{"formula": "decomposition of surface-bound SiH3OC(CH3)(CHC(CH3)(O)) to adsorbed acetylacetonate and adsorbed SiH3 on molybdenum (321)", "case": "acac: acetylacetonate", "xc": "harmonic transition-state theory on RPBE//rev-vdW-DF2", "remark": "it probably has a faster way to split", "lg(k_rev/s⁻¹) at 300 °C, site-normalised, unit coverages": -1.1, "log10 of the reactive uptake coefficient per gas-surface collision at T = 300 °C": 0.0}
{"formula": "cyclo[CH(CH2CH3)CH2CH2CH2CH2]* → cyclo[C(CH2CH3)CH2CH2CH2CH2]* + H* on Ru(10-11)", "xc": "harmonic transition-state theory on RPBE//rev-vdW-DF2", "lg(k_rev/s⁻¹) at 300 °C, site-normalised, unit coverages": 6.8, "log10 of the reactive uptake coefficient per gas-surface collision at T = 300 °C": -15.0}